We ran r²SCAN on orthorhombic BeN2Sn2 [P212121] and found that its density is 5.85 g/cm3, its energy above the convex hull of competing phases is 116 meV/atom, its E_coh is 4.27 eV/atom and its Fermi-level density of states is 0.02 per eV per atom.
When monoclinic LaCmAu2 [C2/m] is calculated with r²SCAN, the density is 12.26 g/cm3, the energy above the convex hull of competing phases is 9 meV/atom, the E_coh is 4.49 eV/atom and the Fermi-level density of states is 0.59 per eV per atom.
We ran r²SCAN on cubic F6PdTi [Fm-3m] and found that its density is 3.42 g/cm3, its energy above the convex hull of competing phases is 18 meV/atom and its E_coh is 4.57 eV/atom.
When triclinic Ga2O (digallium monoxide) [P-1] is calculated with r²SCAN, the density is 5.42 g/cm3, the energy above the convex hull of competing phases is 51 meV/atom, the E_coh is 3.97 eV/atom and the Fermi-level density of states is 0.11 per eV per atom. Experimentally, Ga2O (phase not stated) has a density of 4.77 g/cm³.
When In2NbO3 [P21] is calculated with r²SCAN, the density is 6.24 g/cm3, the energy above the convex hull of competing phases is 44 meV/atom, the E_coh is 5.21 eV/atom and the Fermi-level density of states is 0.19 per eV per atom.
We ran r²SCAN on tetragonal CaCoSi [P4/nmm] and found that its density is 3.86 g/cm3, its energy above the convex hull of competing phases is 8 meV/atom, its E_coh is 4.30 eV/atom and its Fermi-level density of states is 0.43 per eV per atom.
When monoclinic CO5SbTi [C2/m] is calculated with r2SCAN+U+rVV10, the density is 3.53 g/cm3 and the energy above the convex hull of competing phases is 84 meV/atom.
We ran r2SCAN+rVV10 on triclinic Bi4ScSi [P-1] and found that its density is 8.48 g/cm3, its energy above the convex hull of competing phases is 72 meV/atom, its E_coh is 3.43 eV/atom and its Fermi-level density of states is 0.36 per eV per atom.
We ran r²SCAN on triclinic O4ScY [P-1] and found that its density is 4.70 g/cm3, its energy above the convex hull of competing phases is 58 meV/atom and its E_coh is 6.42 eV/atom.
When orthorhombic AlLaSr [Cmcm] is calculated with r²SCAN, the density is 3.61 g/cm3, the energy above the convex hull of competing phases is 63 meV/atom, the E_coh is 3.35 eV/atom and the Fermi-level density of states is 0.92 per eV per atom.
When La2CoTiS5 [Pnma] is calculated with r2SCAN+rVV10, the density is 5.05 g/cm3, the energy above the convex hull of competing phases is 58 meV/atom and the E_coh is 5.64 eV/atom.
When CaMnSn [P-62m] is calculated with r²SCAN, the density is 4.82 g/cm3, the energy above the convex hull of competing phases is 59 meV/atom, the E_coh is 3.34 eV/atom and the Fermi-level density of states is 0.06 per eV per atom.
We ran r²SCAN on orthorhombic Ag4Au3Ca3 [Pnma] and found that its density is 8.65 g/cm3, its energy above the convex hull of competing phases is 14 meV/atom and its Fermi-level density of states is 0.33 per eV per atom.
When rhombohedral Ni2O3 (nickelic oxide) [R-3c] is calculated with r2SCAN+U+rVV10, the density is 6.08 g/cm3 and the Fermi-level density of states is 0.301 per eV per atom. As measured, Ni2O3 (phase not stated) has a density of 4.83 g/cm³.
We ran r2SCAN+rVV10 on Y2ZnAs2Se [R3m] and found that its density is 5.46 g/cm3, its energy above the convex hull of competing phases is 17 meV/atom and its E_coh is 4.68 eV/atom.
We ran r²SCAN on Mn4SiB2 [C2/m] and found that its density is 6.40 g/cm3, its energy above the convex hull of competing phases is 110 meV/atom, its E_coh is 4.59 eV/atom and its Fermi-level density of states is 0.46 per eV per atom.